Calculated properties

| crystal | space group | system | method | remark | energy relative to the ferromagnetic start [meV per Cr atom] |
|---|---|---|---|---|---|
| CrSBr | Pmmn | no spin | HSE | doubtful: it includes the strain energy of another functional's geometry | 3256 |
| Hf2NbCr2C5 | R3m | no spin | GGA-PBE | doubtful | 111.2 |
| spinel CdCr2O4 | Fd-3m | spins alternating (001) planes | PBEsol+U | doubtful: it includes the strain energy of another functional's geometry | 20.93 |
| α-cesium chromium trichloride | - | spin-unpolarized | r²SCAN | doubtful: it includes the strain energy of another functional's geometry | 2103 |
| NiAs-type chromium monotelluride | - | AFM, alternating (0001) planes | LDA | doubtful: it includes the strain energy of another functional's geometry | -24.62 |
| KLaCrO4 | Cmmm | no spin | GGA-PBEsol | doubtful: it includes the strain energy of another functional's geometry | 353.8 |
| CrSi | P63/mmc | no spin | GGA-PBEsol | doubtful: it includes the strain energy of another functional's geometry | 7.44 |
| Cr4AlAuS8 | No. 216 | spin-unpolarized | GGA-PBE | - | 605.5 |
| Cr2CaBaO6 | No. 123 | spin-unpolarized | PBEsol+U | doubtful: it includes the strain energy of another functional's geometry | 989.6 |
| Cr2OSe | P-4m2 | no spin | GGA-PBE | doubtful: it includes the strain energy of another functional's geometry | 822.3 |
| AgCrS2 | R3m | spins alternating (0001) planes | GGA-PBE | doubtful: it includes the strain energy of another functional's geometry | -2.62 |
| NiAs-type chromium antimonide | - | spin-unpolarized | GGA-PBE | doubtful: it includes the strain energy of another functional's geometry | 537.5 |